Computed values

ordered Hg0.5Zn0.5Se (No. 8) by HSE → lattice constant a 13.89 Å, lattice constant b 4.181 Å, lattice constant c 7.292 Å, density 6.743 g/cm³, mean distance to the nearest neighbour 2.521 Å, β of the conventional cell 99.68 °
MgPd2Ag (P4/mmm) by r²SCAN → lattice constant a 4.152 Å, lattice constant c 3.668 Å